| formula | space group | case | method | remark | result |
|---|---|---|---|---|---|
| bismuth tantalum oxide BiTaO4 | P-1, triclinic | Cr_Bi defect (site 1 of 2), sublattice concentration 1/4 | PBE0 | doubtful: differences from other cells or methods may come from unequal k-meshes, smearings or other settings | maximum spin magnetic moment on a single atom 2.623 Bohr magnetons |
| Hf-Cu-Zn compound HfCuZn | P-6m2, hexagonal | (11-20) facet, 6.4 Å slab | TASK | - | calculated E_gap 0.0 eV |